Calculated properties

TlTe in I4/mcm, tetragonal
functional: GGA-PBE
remark: doubtful
DOS near E_F (about ±0.4 eV): 0.253 states/eV per atom

GaLiCl₄ in C2/m, monoclinic, under uniaxial strain of +1.5% in the [010] direction
functional: PBE+D3(BJ)
longest Ga–neighbour distance in the first coordination sphere: 2.471 angstrom
avg. transverse strain ε_T: -0.350 %